With N12, we obtain for S₂Se₆Sn₃Ta [P3m1, trigonal] a density of states N(E) averaged over approximately EF ± 0.4 eV of 0.227 states/eV per atom. With r²SCAN, we obtain for the Cu-Fe-Co-Ni compound CuFe₂CoNi [P4mm, tetragonal] (remark: doubtful: it includes the strain energy of another functional's geometry) a formation enthalpy of 0.0 eV/atom. Calculations on Ag4In2SnSb [Pm] with r²SCAN yield a density of states N(E) averaged over approximately EF ± 0.2 eV of 0.361 states/eV per atom. Calculations on the Ir-Ni-Cu-Al compound Ir₂NiCu₂Al₅ [Cm, monoclinic] (ε_biax = +1.5% in the (010) plane) with r²SCAN yield a longest Cu–X distance (X = first-shell neighbor) of 2.864 Å and a strain along the (010) plane normal of -0.543 %. Calculations on monoclinic gadolinium niobate with mBEEF yield a maximum spin magnetic moment on a single atom of 6.823 μ_B. With r²SCAN, we obtain for the nickel silver gold selenide Ni₂AgAuSe₈ [C2/m, monoclinic] a density of 6.894 g/cm^3, an average nearest-neighbor distance ⟨dNN⟩ of 2.413 Å, a cell parameter a of 9.677 Å, a cell parameter along the b axis of 7.411 Å, a lattice constant c of 8.449 Å and a conventional unit-cell parameter β of 123.1 °. With HSE06, we obtain for N₆S₂TeTi₆ [P3̄1m, trigonal] (remark: without LO-TO splitting) an ω_max(Γ) of 691 cm-1. With SG4, we obtain for C₆H₁₄N₄O₆ [P2₁/c, monoclinic] (remark: doubtful) a hole eff. mass (directional harmonic avg.) of 6.149 mₑ. Calculations on C18H8B2N4O4 [P-1] (at 3 GPa) with CHGNet 0.3.0+D3(BJ) (machine-learned potential) (remark: doubtful: the cell isn't fully relaxed) yield a lowest q = 0 optical phonon frequency ν_opt (minus sign if imaginary) of 58.03 cm-1. Calculations on HgPb₂SeTe₂ [I4/mmm, tetragonal] with SevenNet-l3i5 (machine-learned potential) yield a mean atomic volume of 33 Å³ per atom. Calculations on the mercury magnesium telluride Hg₅Mg₂Te₇ [R3̄m, rhombohedral] with SevenNet-l3i5 (machine-learned potential) yield a formation enthalpy of -0.2 eV/atom. Calculations on the manganese aluminum boride MnAlB [C2/m, monoclinic] with HSE06 yield an incompressibility of 205 GPa. Calculations on Br₂ClTi [Ama2, orthorhombic] with r²SCAN (remark: doubtful: it includes the strain energy of another functional's geometry) yield a formation enthalpy of -1.7 eV/atom. Calculations on Na3TeF [Pm-3m] (+0.5% biaxial strain in the (001) plane) with r²SCAN yield a total energy per atom referenced to zero strain of 0.645 meV atom⁻¹ and a mean in-plane normal stress in the tension-positive convention of 0.406 GPa. With HSEsol, we obtain for aluminium arsenate [C222₁, orthorhombic] (ε_biax = -1% in the (001) plane) a calculated Eg (direct) of 6.144 eV. With r²SCAN, we obtain for Nb2MoO6 [P-31m] (P-31m order with 67% unlike pairs) a mean atomic volume of 11 Å³ per atom. Calculations on F₆INa [R3̄m, rhombohedral] with r²SCAN (remark: doubtful) yield a me* of 3.26 mₑ. With r²SCAN, we obtain for the lead cadmium selenide Pb₃CdSe₄ [I4/mmm, tetragonal] (I4mm site ordering) a formation enthalpy of -0.6 eV/atom. Calculations on CsMg4SbAs2 [P4/mmm] (+2% biaxial strain in the (100) plane) with rSCAN yield a calculated Eg (direct) of 1.318 eV. Calculations on the Ag-Ni compound Ag₇Ni₂ [I4/mmm, tetragonal] with PET-OMat-S (machine-learned potential) yield an elastic tensor component C44 of 50.64 GPa, a Poisson's ratio (Hill) of 0.376, a longitudinal sound velocity vl (polycrystalline) of 3.739 km s⁻¹, a vt (polycrystal) of 1.666 km s⁻¹ and a Debye characteristic temperature from elastic data of 221.6 K. Calculations on the Ru-Cu-Al compound Ru₃CuAl₄ [Pmmm, orthorhombic] with PBEsol yield a density of states N(E) averaged over approximately EF ± 0.2 eV of 0.257 states/eV per atom. With PET-MAD-S 1.6 (machine-learned potential), we obtain for the barium lead telluride Ba₂PbTe₃ [P3̄m1, trigonal] (ε_biax = -2% in the (0001) plane) a mean atomic volume of 40 Å³ per atom. Calculations on the magnesium zinc mercury telluride MgZnHg₂Te₄ [I4̄2m, tetragonal] (ε_biax = +3% in the (001) plane) with MACE-MPA-0 (machine-learned potential) yield a total energy per atom referenced to zero strain of 7.665 meV atom⁻¹ and a mean in-plane normal stress in the tension-positive convention of 1.168 GPa. With LDA, we obtain for the Ta-Ag compound Ta₅Ag₃ [C2/m, monoclinic] (ε_biax = +1.6% in the (010) plane) a density of states N(E) averaged over approximately EF ± 0.2 eV of 0.866 states/eV per atom. Calculations on the magnesium indium manganese sulfide Mg₂In₃MnS₈ [R3̄m, rhombohedral] (external pressure of 1.5 GPa) with r²SCAN yield a mean atomic volume of 21 Å³ per atom. Calculations on the Mn-Fe-Pt-Co compound Mn₄FePtCo₄ [P4mm, tetragonal] with HSE06 (remark: doubtful: the cell isn't fully relaxed) yield a density of states N(E) averaged over approximately EF ± 0.2 eV of 0.447 states/eV per atom, a spin polarization near the Fermi level of -50.53 % and a maximum spin magnetic moment on a single atom of 3.858 μ_B. Calculations on Sb₄Te₃ [R3̄m, rhombohedral] (-1.2% axial strain in the [0001] direction) with SCAN+rVV10 yield a total energy per atom referenced to zero strain of 0.445 meV atom⁻¹ and a uniaxial stress (tension positive) of -0.424 GPa. With PBEsol, we obtain for the sodium gold selenide NaAuSe [P6₃/mmc, hexagonal] a lowest q = 0 optical phonon frequency ν_opt (minus sign if imaginary) of 28.91 cm-1. Calculations on Pb5CdSeTe5 [P3m1] (-2.4% biaxial strain in the (0001) plane) with HSE06 yield a cell parameter a of 4.408 Å, a lattice constant c of 22.61 Å, a density of 8.143 g/cm^3, an average nearest-neighbor distance ⟨dNN⟩ of 3.143 Å, a minimum first-shell distance around Pb of 3.092 Å and a longest Pb–X distance (X = first-shell neighbor) of 3.234 Å. With optB88-vdW, we obtain for C2H8IN [C2/m] (at 4.5 GPa) a me* of 0.60 mₑ. With SG4, we obtain for RbPbCl3 [R-3c] a calculated Eg (direct) of 2.432 eV. Calculations on Fe13Ge3 [Pm-3m] (+3% uniaxial strain along [111]) with HSE12s yield a density of states N(E) averaged over approximately EF ± 0.4 eV of 0.241 states/eV per atom, a spin polarization near the Fermi level of -17.01 % and a maximum spin magnetic moment on a single atom of 3.267 μ_B.